Calculated properties

DD-RSH-CAM with spin-orbit coupling run on monoclinic AlTaO4 (aluminum tantalate) (space group C2/m) finished: theoretical energy band gap = 7.47 eV
DFT (r2SCAN) run on rhombohedral InRh3Ca2 (space group R-3m) finished: V/N = 19.1 Å^3/atom
DFT (r2SCAN) run on cubic Ti3Zn2O8 finished: maximum directional lattice thermal conductivity at 300 K from the Boltzmann transport equation with r2SCAN = 8.20 W m-1 K-1
PBE0 run on Ba2Al6O11 (space group Pnnm) finished: theoretical energy band gap = 6.75 eV
Boltzmann equation in r²SCAN+U run on triclinic MoVFeO7 (space group P-1) (remark: without scattering by spins) finished: κ_lat anisotropy ratio (max/min) at 300 K from BTE calculations using r2SCAN with a Hubbard U correction = 1.70, lattice thermal conductivity along the least conductive direction at 300 K (BTE, r2SCAN+U) = 1.17 W m-1 K-1, orientation-averaged phonon thermal conductivity at T = 300 K from r²SCAN+U Boltzmann transport calculations = 1.54 W m-1 K-1, average lattice thermal conductivity at 300 K for a grain size of 20 nm (r2SCAN+U) = 1.31 W m-1 K-1
r²SCAN+U run on rhombohedral VTiO3 (space group R3c), (0001)-oriented surface (remark: may be polar) finished: surface energy γ = 1.55 J/m2
derived from displacements and Berry phases for the dielectric response (r²SCAN+U) run on monoclinic CoNa4O3 (space group Cc) finished: mean infrared-active phonon frequency = 99 cm⁻¹
r²SCAN+U run on triclinic TiPtO3 (space group P-1) finished: κph,a (300 K, r2SCAN+U BTE) = 7.26 W m-1 K-1, lattice thermal conductivity along the b axis at 300 K (BTE, r2SCAN+U) = 4.85 W m-1 K-1, c-axis lattice thermal conductivity at 300 K from the Boltzmann transport equation with r2SCAN+U = 6.40 W m-1 K-1, largest principal value of the r2SCAN+U BTE lattice thermal conductivity tensor at 300 K = 8.97 W m-1 K-1, MFP above which phonons contribute half of κL at 300 K from the Boltzmann transport equation with r²SCAN+U = 45.4 nm, average κL at 300 K without isotope scattering (r2SCAN+U, phonon BTE) = 7.33 W m-1 K-1
Boltzmann equation in r²SCAN run on antifluorite sodium oxide finished: off-diagonal share of the lattice thermal conductivity at 300 K from r2SCAN Boltzmann transport = 3.28 %, lattice thermal conductivity anisotropy ratio κ_max/κ_min at 300 K (BTE, r2SCAN) = 1.00, lattice thermal conductivity along the least conductive direction at 300 K (BTE, r2SCAN) = 9.96 W m-1 K-1, r2SCAN Boltzmann-equation mean phonon linewidth relative to frequency at 300 K = 4.57 %, average κL at 300 K (BTE, r2SCAN) = 9.96 W m-1 K-1, direction-averaged κL (r2SCAN, 300 K, 20 nm grains) = 5.17 W m-1 K-1
phonons alone in r²SCAN, at 300 K run on LaAu2Al3 (space group C2/m) finished: electron λ_mfp (300 K, r2SCAN) = 8.0 nm
hybrid DFT (HSE06) run on defect chalcopyrite In2HgTe4 finished: min[E_CB2(k) − E_CB1(k)] for k near the CBM (HSE06, up to 5 eV) = 0.75 eV
DFT (r2SCAN) run on Mg2Au (space group I4/mcm), (211) surface finished: surface energy γ = 0.88 J/m2